{"formula": "bare Mo(110)", "case": "band of the antisymmetric Mo-N stretch of NH2 bonded to two Mo (one mode per cell) at the reacting site after the step NH3 → NH2* + H* (NH3 dissociates at a bond to H), 1.1 nm² cell", "xc": "r²SCAN+rVV10", "remark": "such values missed their lab check in r2SCAN+rVV10; the product may have lower forms", "harmonic wavenumber [cm-1]": 342, "harmonic wavenumber with D in place of H [cm-1]": 318}